low-density amorphous structure of InGaZnO4 at 4.75 grams per cubic centimetre, O atom (bonded to 2 In and 1 Ga at 1.84 to 2.14 Å), no defects, quench #1
functional: LAK on r²SCAN geometries
remark: such values missed their lab check; a learned potential made the glass
¹⁷O quadrupolar coupling constant C_Q: 4.08 MHz